DFT results

Q: What does optB86b-vdW give for a neutral Ge-on-Si antisite (next to 1 Ge and 3 Si) in GeSi3 in Pmm2 (32-atom cell, Ge-rich) (remark: doubtful: it includes the strain energy of another functional's geometry)?
A: The E$_{f}$ is 0.11 eV.

Q: What does r²SCAN give for neutral antimony on the gallium site (site 2 of 3) in ordered GaAs$_{0.8}$Sb$_{0.2}$ in No. 119 (30-atom cell, from the pure elements)?
A: The E$_{f}$ is 2.75 eV.

Q: What does PBEsol give for neutral gold on the bismuth site in InAu$_{2}$Bi in No. 59 (32-atom cell, from the pure elements)?
A: The E$_{f}$ is 0.64 eV.

Q: What does r²SCAN+SOC give for the neutral bismuth vacancy (site 1 of 2) in Sr$_{8}$PtBi$_{5}$ in No. 82 (28-atom cell, from the pure elements) (remark: doubtful: it includes the strain energy of another functional's geometry)?
A: The E$_{f}$ is 1.87 eV.